Rb5InPb8 (01-12) (space group R-3m, rhombohedral), terminated by Rb (out of RbPb) over Pb (out of RbPb) and Rb, from the bulk band edges; r2SCAN meta-GGA; ionization potential 2.23 eV
Sn3GeO5 (101) (space group P21, monoclinic), terminated by Sn over Sn and 2 O, from the bulk band edges; r2SCAN meta-GGA; ionization potential 5.03 eV
β-copper pyrovanadate (11-1) (space group C2/c, monoclinic), terminated by CuO3 over CuO, from the bulk band edges; r2SCAN meta-GGA; ionization potential 6.90 eV
Cs3AlAs2 (001) (space group P21/c, monoclinic), terminated by Cs over Cs and As, from the bulk band edges; HSE06 hybrid DFT; ionization potential 2.28 eV